DFT results

ScYN$_{2}$ in C2/m, (010) surface, film 8.3 angstroms in thickness; GGA-PBEsol; electron affinity (EA): 2.68 eV
PbSnSSe in R3m, (11-20) surface, 8.4 Å film; GGA-PBE; electron affinity (EA): 3.49 eV
anti-CdCl2-type Cs2O in R-3m, (11-20) surface, 6.2 Å film; GGA-PBE; electron affinity (EA): 1.57 eV [observed: Cs2O (R-3m): electron affinity 0.6 eV (approximate)]
rutile GeO2 in P42/mnm, (001) surface, 7.3 Å film; HSE06@PBE; electron affinity (EA): 6.49 eV
AlGaBAs$_{3}$ in P3m1, (11$\bar{2}$0) surface, film 9.6 angstroms in thickness; r²SCAN; electron affinity (EA): 4.33 eV
PtS, (101) film, about 9 Å thick, with Se for the outermost S; SCAN; electron affinity (EA): 4.96 eV
B3 zinc oxide, (110) surface, film 9.8 angstroms in thickness; GGA-PBE; electron affinity (EA): 4.82 eV [observed: ZnO (hexagonal, P63mc): electron affinity 4.57 eV]
TiSiN2O in Cc, (010) surface, 5.8 Å film; GGA-PBEsol; electron affinity (EA): 3.27 eV
ordered In$_{0.25}$Al$_{0.75}$As in Cm, (010) surface, film 4.1 angstroms in thickness; DFT-LDA; electron affinity (EA): 3.79 eV
WSSe in P$\bar{3}$m1, 2D sheet, 4-layer slab; r2SCAN+rVV10; electron affinity (EA): 5.01 eV
Sb$_{2}$SeTe$_{2}$ in R3m, 2D sheet, number of layers: 1; PBEsol+D3(BJ) (remark: doubtful); electron affinity (EA): 4.14 eV
orthorhombic MgGeN2 in Pna21, (010) surface, 16.6 Å film; GGA-PBEsol; electron affinity (EA): 3.27 eV
antifluorite lithium sulfide, (110) surface, film 8.1 angstroms in thickness; WC; electron affinity (EA): 1.82 eV
ordered CdSe$_{0.6}$Te$_{0.4}$ in Imm2, (100) surface, film 9.0 angstroms in thickness; GGA-PBE; electron affinity (EA): 4.19 eV
ferroelectric orthorhombic zirconium dioxide, (100) surface, film 5.3 angstroms in thickness; HSE06@PBE; electron affinity (EA): 2.87 eV [observed: ZrO2 (phase not stated): electron affinity 2.4 eV]
ordered In$_{0.5}$Al$_{0.5}$Sb in R3m, (11$\bar{2}$0) surface, film 11.2 angstroms in thickness; HSE06@PBE; electron affinity (EA): 3.91 eV